Computed values

## Si(100)-(2×1):H with one H per dimer atom, reaction Si-H* + MoOCl4 → Si-(MoOCl4·H)*, 1.18 nm² cell, gas at 10 Pa
transition-state theory on rev-vdW-DF2//r2SCAN+rVV10 results
remark: this method missed its lab check on sticking probabilities; a higher saddle may lie on the way; an electron probably moves on adsorption; its electronic state is in doubt; the product can fall back, so it assumes a further step that takes 1 s; with estimated vibrations
log10 of the net rate per site in s⁻¹, ignoring competing reactions (150 °C): -8.0
log10 of the net rate per site in s⁻¹, ignoring competing reactions (250 °C): -8.9
log10 of the net rate per site in s⁻¹, ignoring competing reactions (350 °C): -9.4
log10 of the net rate per site in s⁻¹, ignoring competing reactions (450 °C): -9.8

## bare TiN(100) surface, tricarbonyl(trimethylenemethane)ruthenium adsorbed on a full inhibitor layer of 1,2-ethanedithiol (bound by ethanedithiol → C2H5S2* + ½ H2; 3.4 per nm²), 1.78 nm² cell, gas at 10 Pa
transition-state theory on r2SCAN+rVV10 results
remark: not checked against measurements; its electronic state is in doubt; the reference layer relaxed to a lower form; with estimated vibrations
log10 of the equilibrium fractional coverage by the intact molecule, ignoring reactions (250 °C): -9.5